Computed values

Formula & Symmetry & Case & Theory & Remark & Phonon thermal conductivity in the a direction inside one 100 nm grain [W/mK] & κL along b in a single 100 nm grain [W/mK] & Grain-interior phonon thermal conductivity parallel to c at 100 nm grain size [W/mK] \\
\hline
Li2CdSiO4 & Pnma & at 600 K & DFT (r2SCAN) & - & 1.7 & 3.2 & 2.2 \\
trigonal Mg2MnF6 & P-31m, No. 162 & at 600 K & r2SCAN+U & - & 3.8 & 3.8 & 2.8 \\
tetragonal Al4CON2 & I-42m, No. 121 & at 300 K & DFT (r2SCAN) & - & 47 & 47 & 44 \\
trigonal Ca2Ga2O2Se3 & P-3m1, No. 164 & at 300 K & r2SCAN+rVV10 & - & 6.8 & 6.8 & 0.53 \\
rhombohedral In3O3N & R-3m, No. 166 & at 600 K & DFT (r2SCAN) & - & 4.5 & 4.5 & 5.0 \\
rhombohedral NaScS2 & R-3m, No. 166 & at 300 K & DFT (r2SCAN) & - & 6.7 & 6.7 & 2.3 \\
monoclinic Y2CoMnO6 & P2_1/c, No. 14 & at 300 K & r2SCAN+U & - & 4.2 & 4.3 & 4.4 \\
orthorhombic Pt3Ge2 & Pnma, No. 62 & at 300 K & DFT (r2SCAN) & metallic, and in good metals electrons carry most of the heat; the lattice part leaves out scattering by electrons, so may be too high & 0.92 & 1.3 & 1.0 \\
orthorhombic Lu2GeO5 & Pnma, No. 62 & at 300 K & DFT (r2SCAN) & - & 3.5 & 6.7 & 3.6 \\
triclinic CaCoP2O7 & P-1, No. 2 & at 300 K & r2SCAN+U & - & 1.6 & 1.8 & 2.0 \\
Sr3Mn2O7 & I4/mmm & at 600 K & r2SCAN+U & - & 4.2 & 4.2 & 1.9 \\
orthorhombic Lu2ZrO5 & Cmcm, No. 63 & at 300 K & DFT (r2SCAN) & - & 7.7 & 4.4 & 7.0 \\
Ba2Zn7F18 & P-1 & at 300 K & DFT (r2SCAN) & - & 1.5 & 1.6 & 1.6 \\
CuPtRhS4 & Imma & at 300 K & DFT (r2SCAN) & - & 7.4 & 8.9 & 6.7 \\
GdTa3O9 & C2/m & at 300 K & DFT (r2SCAN) & - & 3.0 & 4.3 & 3.1 \\
monoclinic Cr2ZrS4 & C2/m, No. 12 & at 300 K & DFT (r2SCAN) & metallic, and in good metals electrons carry most of the heat; the lattice part leaves out scattering by electrons, so may be too high & 2.7 & 3.9 & 2.4 \\
Au3ScO6 & P-1 & at 600 K & DFT (r2SCAN) & - & 3.0 & 4.3 & 3.7 \\
tetragonal La2MnAgAs2O2 & P-4m2, No. 115 & at 300 K & DFT (r2SCAN) & metallic, and in good metals electrons carry most of the heat; the lattice part leaves out scattering by electrons, so may be too high & 3.2 & 3.2 & 0.69 \\
tetragonal Ba3FeSbO7 & I4mm, No. 107 & at 600 K & r2SCAN+U & - & 2.8 & 2.8 & 0.90 \\
ThCl4 & I41/a & at 600 K & r2SCAN+rVV10 & - & 0.62 & 0.62 & 1.2 \\
triclinic Ni7PtSi8 & P-1, No. 2 & at 300 K & DFT (r2SCAN) & metallic, and in good metals electrons carry most of the heat; the lattice part leaves out scattering by electrons, so may be too high & 3.2 & 3.2 & 3.0 \\
olivine FePO4 & Pnma, No. 62 & at 300 K & r2SCAN+U & - & 4.8 & 5.5 & 5.1 \\
rhombohedral CrMoF6 & R-3, No. 148 & at 300 K & r2SCAN+U & - & 6.8 & 6.8 & 9.6 \\
rhombohedral ordered Ga0.8Al0.2Sb & R3m, No. 160 & at 300 K & r2SCAN+rVV10 & - & 10 & 10 & 6.1 \\
CdZnO2 & Pmn21 & at 300 K & DFT (r2SCAN) & - & 8.8 & 5.7 & 5.5 \\
topaz-type Al2GeO4F2 & - & at 300 K & DFT (r2SCAN) & - & 11 & 11 & 12 \\
orthorhombic ordered Sr0.75Ca0.25S & Cmmm, No. 65 & at 300 K & r2SCAN+rVV10 & - & 4.5 & 4.2 & 5.6 \\
monoclinic RhAs2 & P2_1/c, No. 14 & at 600 K & DFT (r2SCAN) & - & 8.0 & 9.4 & 8.7 \\
Cu2Cr3SnS8 & R-3m & at 600 K & DFT (r2SCAN) & metallic, and in good metals electrons carry most of the heat; the lattice part leaves out scattering by electrons, so may be too high & 3.0 & 3.0 & 2.8 \\
triclinic Cu3(PO4)2 & P-1, No. 2 & at 600 K & DFT (r2SCAN) & - & 2.7 & 1.6 & 2.8 \\
orthorhombic ordered Ba0.8Sr0.2S & Immm, No. 71 & at 300 K & r2SCAN+rVV10 & - & 3.0 & 2.9 & 2.1 \\
monoclinic ordered Mg0.5Zn0.5Te & Cm, No. 8 & at 300 K & r2SCAN+rVV10 & - & 3.8 & 4.6 & 3.6 \\